DFT results

Within LAK on r2SCAN geometries, an O atom (bonded to 2 In and 2 Ga; 3.60 Å from the defect) at interstitial H (charge -1; as H on metal; nearest metals Zn at 1.7 Å, In at 2.1 Å, Zn at 2.9 Å, Ga at 3.0 Å and In at 3.2 Å) in amorphous-phase InGaZnO4 (remark: such values missed their lab check; a learned potential made the glass; usually not the lowest form at this charge; includes a lasting rearrangement of the glass) is found to have a ¹⁷O NMR quadrupolar coupling parameter C_Q of -2.53 MHz.